Simulation summary

Compound, Functional, Formation energy from the elements [eV atom⁻¹], observed
scheelite-type BaWO4, LDA, -2.98, formation enthalpy -407.7 kcal/mol (298 K)